Compound	Symmetry	Case	Method	Remark	Result
surface-bound Al(C₂H₅)Br on aluminum-terminated Al₃Ta(110)	-	-	rev-vdW-DF2	this method missed its lab check	formation energy (against Al(s), HBr(g), CH4(g) and H2(g)) -0.79 eV
a-InGaZnO (In:Ga:Zn = 1:3:2)	-	Zn atom (bonded to 4 O; 3.97 Å from the defect) at an O vacancy holding two H (charge +2; as one H on metal and a hydroxyl; the missing O was bonded to 1 Ga and 3 Zn; nearest metals Ga at 1.7 Å, Zn at 2.1 Å, Zn at 2.2 Å, Zn at 2.7 Å and Ga at 3.0 Å)	LAK on r2SCAN geometries	such values missed their lab check; a learned potential made the glass; includes a lasting rearrangement of the glass	quadrupole coupling C_Q of ⁶⁷Zn -27.3 MHz
m-hafnium oxide	-	native O interstitial (Oᵢ), charge-state-specific ground-state geometry	hybrid DFT (HSE06)	not checked against measurements	change in formation energy at a hydrostatic volume change of -1.5% (charge 0) 62 meV; change in formation energy at a hydrostatic volume change of +1.5% (charge 0) -62 meV; change in formation energy at -2% biaxial strain in the (001) plane (charge 0) 81 meV; change in formation energy at +2% biaxial strain in the (001) plane (charge 0) -93 meV; change in formation energy at -1% strain under uniaxial stress along [100] (charge 0) -2 meV; change in formation energy at +1% strain under uniaxial stress along [100] (charge 0) -3 meV
solid Zn4(OtBu)4(Et)4	-	molecular solid, space group P1̄, 2 f.u. per primitive cell, ordered approximation to the disordered crystal	rev-vdW-DF2	-	density 1.447 g/cm³
InGaZnO₄ (amorphous)	-	Ga atom (bonded to 6 O; 2.75 Å from the defect) at interstitial H (charge -1; as H on metal; nearest metals In at 1.8 Å, In at 1.8 Å, Ga at 2.7 Å, Ga at 3.1 Å and In at 3.2 Å)	LAK on r2SCAN geometries	such values missed their lab check; a learned potential made the glass; usually not the lowest form at this charge	quadrupole coupling C_Q of ⁷¹Ga 12.7 MHz
theta-Al2O3	C2/m	N on O's site next to a vacancy of Al, in its lowest form at each charge	hybrid DFT (HSE06)	the supercell may bias an open shell's anisotropy; not checked against measurements	change in formation energy at a hydrostatic volume change of -1.5% (charge -2, Fermi level at the valence band top) -12 meV; change in formation energy at a hydrostatic volume change of +1.5% (charge -2, Fermi level at the valence band top) -6 meV; change in formation energy at -2% biaxial strain in the (001) plane (charge -2, Fermi level at the valence band top) -328 meV; change in formation energy at +2% biaxial strain in the (001) plane (charge -2, Fermi level at the valence band top) 216 meV; change in formation energy at -1% strain under uniaxial stress along [100] (charge -2, Fermi level at the valence band top) 42 meV; change in formation energy at +1% strain under uniaxial stress along [100] (charge -2, Fermi level at the valence band top) -46 meV
bond-breaking step that turns adsorbed CH₃C(CH)CH₂ into adsorbed CH₂C(CH)CH₂ plus hydrogen adatom on Al/Rh-terminated RhAl(110)	-	-	harmonic transition-state theory on rev-vdW-DF2	this method missed its lab check on barriers	log10 of the forward rate constant in s⁻¹ (200 °C) 4.7; log10 of the forward rate constant in s⁻¹ (300 °C) 6.1; log10 of the forward rate constant in s⁻¹ (400 °C) 7.0; log10 of the backward rate constant in s⁻¹ (300 °C, per site at unit coverages) 8.7
AlPt	P2₁3	substrate-free layer, 0.24 nm thick, parallel to the (100) plane, thickness: 2 atomic layers, termination on both faces: Al/Pt cut 0.92 Å above the next Al/Pt layer, temperature: 300 K, current direction: less conductive in-plane <100>	PBEsol + non-self-consistent spin-orbit coupling on rescaled r2SCAN geometries	not checked against measurements	ballistic conductance per width 3.96 G₀/nm; ballistic conductance per cross-sectional area 1.26 ×10¹⁵ S/m²; ratio to the bulk's ballistic conductance per area 6.38; ratio to the bulk's conductivity (at the same constant relaxation time) 10.8